DFT results

HfBr<sub>4</sub>/hydroxylated m-ZrO<sub>2</sub>(-111), bridging OH density 4.5 nm⁻², coverage 0.75 per nm², intact by r2SCAN+rVV10 (remark: a bond of the surface opens) => deformation energy of the surface 1.91 eV, deformation energy of the adsorbate 1.98 eV, interaction energy of the deformed adsorbate and surface -7.30 eV, nonlocal dispersion term of the adsorption energy -0.66 eV, zero-point energy change on adsorption 0.02 eV, highest harmonic wavenumber of the adsorbate 229 cm-1
[BiCl(H<sub>2</sub>O)<sub>7</sub>]²⁺ + Cl⁻ = [BiCl<sub>2</sub>(H<sub>2</sub>O)<sub>6</sub>]⁺ + H<sub>2</sub>O in aqueous solution by r2SCAN-D4/SMD//B3LYP-D4 with 12 explicit outer waters (remark: the same calculation in ωB97M-V/SMD missed its lab check; the method's mean absolute error on like measurements is 1.9 log units) => log10 of the binding constant at 25 °C -0.6